Computed values

Within r2SCAN meta-GGA, aluminum and germanium co-doped monoclinic ZrO2 (P21/c) on 6.25% and 3.12% of cation sites respectively, with 1.56% of O sites vacant for charge compensation (stress-free, Zr29Al2GeO63 SQS supercell, one configuration) (remark: not checked against measurements) is found to have an average high-frequency dielectric constant ε_∞ of 4.71. gaseous InMe2(NHtBu) (name: (tert-butylamido)dimethylindium) was studied in ωB97M-V//ωB97X-D3(BJ), where its N 2p character of the orbital vacated on vertical ionization equals 78 %, its C 2p character of the orbital vacated on vertical ionization equals 9 %, its In 5p character of the orbital vacated on vertical ionization equals 6 % and its root-mean-square (RMS) radius of the orbital from which the electron is removed in vertical ionization equals 1.5 Å. Within ωB97M-V//r²SCAN+rVV10, the reaction SiH2Cl2(g) → SiHCl2* + H* (dissociative adsorption; SiHCl2 goes to the C atom and H to the Si atom) at two bonded surface atoms (bare Si and bare C) on otherwise H-covered 4H-SiC(11-20) (1.07 nm² supercell) (remark: r2SCAN+rVV10 missed its lab check on barriers) is found to have an activation energy with respect to the adsorbed reactant of 0.13 eV, a transition-state energy relative to the separated reactants of -0.40 eV, a reverse activation energy of 2.24 eV and an overall kinetic barrier (largest cumulative energy climb between any state and a later one) of 0.13 eV. Within RPBE//rev-vdW-DF2, the reaction CH2CH* → CH2* + CH* on Si-terminated IrSi(011) (axes b < a < c) is found to have an E_a from the adsorbed reactant of 1.63 eV. Within B2GP-PLYP-D3(BJ)//ωB97X-D3(BJ), the gas-phase dissociation Zn(NHtBu)2 → Zn(NHtBu) + NHtBu (remark: not checked against measurements) is found to have a BDE(0 K) of 3.43 eV. A rhenium dopant on a silicon site in β-Si3N4 (P63/m) (charge -1, atom: N with 2 Si at 1.68 to 1.69 Å and 1 Re at 1.90 Å, 1.9 Å from the defect) was studied in PBEsol ΔSCF on r²SCAN geometries (remark: such values missed their lab check), where its nitrogen 1s core-electron binding energy minus its value at the same site in the defect-free lattice equals -0.82 eV and its N 1s binding energy minus its site-averaged value in the defect-free lattice equals -1.11 eV. Within HSE06 ΔSCF on r²SCAN geometries, an In atom (with a share of the trapped electrons; neighbours O at 2.01, 2.15, 2.17 and 2.36 Å; nearest metal Ga at 2.63 Å; 1.63 Å from the defect) at an O vacancy holding one H (charge -1; as H on metal; the missing O was bonded to 2 In and 2 Zn; nearest metals Ga at 1.6 Å, In at 1.6 Å, Zn at 2.1 Å, Ga at 3.2 Å and Zn at 3.4 Å) in amorphous oxide with a metal composition of In:Ga:Zn = 3:1:1 (remark: not checked against measurements; a learned potential made the glass; it may ionize in a larger cell; metals trap two of the electrons, and in HSE06 such forms are almost never as stable as charge +1; without the cell's charged background, about 0.2 eV higher per unit of positive charge) is found to have an E_B(In 3d) − ⟨E_B(In 3d, defect-free film)⟩ of -0.86 eV. Within TASK on r²SCAN+rVV10 geometries, a slab of Pca2_1 Hf0.5Zr0.5O2(001) in contact on both sides with the Si face of short-circuited CoSi2(001) electrodes (8 cation planes thick, ordered alloy, fluorite-type CoSi2 strained to fit the film, abrupt single-domain model, polarization counted from cubic fluorite, with 1 O removed for each outermost cation at its top interface) (remark: not checked against measurements; the electrode is strained by up to 5.1%; such voltages were far off in lab checks, mostly with the wrong sign) is found to have a built-in potential V_bi (n-type Schottky barrier at the top electrode minus that at the bottom, at D = 0) of -0.69 V.